{"compound": "Tb3Ir3Ga8", "space_group": "Immm", "method": "r2SCAN", "states at the Fermi level per eV per atom of its element (Tb 5d)": 0.55, "states at the Fermi level per eV per atom of its element (Ir 5d)": 0.50, "states at the Fermi level per eV per atom of its element (Ga 4s)": 0.029, "states at the Fermi level per eV per atom of its element (Ga 4p)": 0.29}
{"compound": "Li2AgThCl8", "space_group": "P-1", "method": "HSE06", "calculated band gap [eV]": 1.56}
{"compound": "SrFeCoP2", "space_group": "I-4m2", "method": "r2SCAN", "resistivity times mean free path along worst axis [×10⁻¹⁶ Ω m²]": 46.4}
{"compound": "Sr3Mg6In5", "space_group": "Immm", "method": "r2SCAN", "reflectance (450 nm) [%]": 65, "reflectance (550 nm) [%]": 67, "reflectance (633 nm) [%]": 67, "reflectance (650 nm) [%]": 67}
{"compound": "Cs2TlCd2Br7", "space_group": "I4/mmm", "method": "r2SCAN+rVV10", "calculated band gap [eV]": 2.15}
{"compound": "La2CrSbO7", "space_group": "Imma", "method": "r2SCAN+U", "other spins edge below the valence band top [eV]": 1.24, "other spins edge above the conduction band bottom [eV]": 0.10}
{"compound": "C12H12Cl4Cu2N6", "space_group": "C2/c", "method": "r2SCAN+rVV10", "volume [Å³/atom]": 11.4}
{"compound": "Sr3Te2O9", "space_group": "P6_3/mmc", "method": "r2SCAN", "elastic constant (C11) [GPa]": 163, "elastic constant (C12) [GPa]": 56.4, "elastic constant (C13) [GPa]": 37.0, "elastic constant (C33) [GPa]": 144, "elastic constant (C44) [GPa]": 14.2}
{"compound": "Cu4ZnS4", "space_group": "I-42m", "method": "r2SCAN", "unscreened plasma energy of free electrons [eV]": 4.07, "lowest plasmon [eV]": 1.79, "width of clear window above plasmon [eV]": 0.58, "sunlight absorbed by an opaque piece [%]": 52, "daylight through a 10 nm film [%]": 91, "width of hyperbolic range [eV]": 0.00}
{"compound": "C8H10Cl2N6Zn", "space_group": "C2/c", "method": "r2SCAN+rVV10", "electron mass (along c) [m_e]": 2.4, "electron mass (along b) [m_e]": 2.8}
{"compound": "Sr3Cu2Si3", "space_group": "Cmcm", "method": "r2SCAN", "formation energy [eV/atom]": -0.40}
{"compound": "Ba8AsP3Cl4", "space_group": "R-3m", "method": "r2SCAN+rVV10 shifted to the HSE06 gap", "calculated onset above band gap [eV]": 0.03, "onset of direct absorption at 10 per μm [eV]": 2.49, "direct absorption at 589 nm [per μm]": 7.2, "efficiency of an ideal solar cell 0.5 μm thick by direct absorption [%]": 26.7}
{"compound": "C18H13Br", "space_group": "P-1", "method": "r2SCAN+rVV10", "elastic constant (C44) [GPa]": 5.2, "elastic constant (C55) [GPa]": 4.9, "elastic constant (C66) [GPa]": 3.4, "elastic constant (C14) [GPa]": -0.2, "elastic constant (C15) [GPa]": -0.3, "elastic constant (C16) [GPa]": 0.3}
{"compound": "Rh3Sn", "space_group": "Pm-3m", "method": "r2SCAN", "shear modulus [GPa]": 72.1, "Young's modulus [GPa]": 195, "Poisson ratio": 0.35, "density [g/cm³]": 11.8, "hydrostatic bulk modulus [GPa]": 223, "universal anisotropy index": 2.2}
{"compound": "ordered Mg0.75Zn0.25O", "space_group": "Cmmm", "method": "r2SCAN", "shear modulus [GPa]": 114, "Young's modulus [GPa]": 281, "Poisson ratio": 0.23, "density [g/cm³]": 4.47, "hydrostatic bulk modulus [GPa]": 173, "universal anisotropy index": 0.30}
{"compound": "C38H32F2N2Si2", "space_group": "P-1", "method": "r2SCAN+rVV10", "formation energy [eV/atom]": -0.10}